DFT results

a-InGaZnO (In:Ga:Zn = 2:1:1), O atom (bonded to 1 In, 1 Ga and 1 Zn at 1.85 to 2.11 Å), defect-free, melt-quenched sample 2 / DFT-r2SCAN (remark: such values missed their lab check; a learned potential made the glass) / oxygen-17 quadrupolar coupling C_Q 5.19 MHz / quadrupolar asymmetry parameter ηQ 0.47
beta-gallium sesquioxide in #12, N_O–Vac_Ga complex, charge +3, spin 1/2, on the Ga site with 4 O at a mean 1.84 Å and the O site with 3 Ga at a mean 1.91 Å, about Cs symmetry, nucleus: N with 3 O at 1.32 to 1.33 Å, part of the defect and with the most spin / PBEsol on HSE06 geometries / a_iso(¹⁴N) 110 MHz / ¹⁴N dipolar HFCC A_dip (A∥ = A_iso + 2A_dip) 25.4 MHz / ¹⁴N nuclear quadrupole coupling constant -5.51 MHz / Voronoi spin population of the atom 0.419 electrons
amorphous Si:H at 10 at.% H concentration (cell composition H12Si108), reaction Si-H + H2O → Si-OH + H2 of one molecule with one Si-H bond, at one 1.5 Å bond picked as typical, with the attacked Si bonded to 2 H and 2 Si, and the leaving H to 1 Si, with the molecule beside it, before it reacts / r2SCAN+rVV10 (remark: a learned potential made the glass) / q_Bader(attacked Si) 1.24 e / Bader charge of the leaving hydrogen -0.65 e / atoms-in-molecules (AIM) net charge of the molecule's oxygen -1.25 e / transferred-H Bader charge 0.60 e
polar orthorhombic hafnium(IV) oxide in #29, C_O–Si_Hf complex, energetically preferred configuration in each charge state / DFT-HSE06 (remark: not checked against measurements) / ΔE_form at ε_vol = -1.5% (hydrostatic), q = -2, EF at VBM 90 meV / ΔE_form at ε_vol = +1.5% (hydrostatic), q = -2, EF at VBM -89 meV / E_form(ε_biax = -2%) − E_form(ε_biax = 0), (001) plane, q = -2, EF = EV -41 meV / E_form(ε_biax = +2%) − E_form(ε_biax = 0), (001) plane, q = -2, EF = EV -127 meV / strain-induced shift in formation energy for charge state q = -2 with EF at the valence band maximum, uniaxial stress along [100], ε = -1% -61 meV / strain-induced shift in formation energy for charge state q = -2 with EF at the valence band maximum, uniaxial stress along [100], ε = +1% 52 meV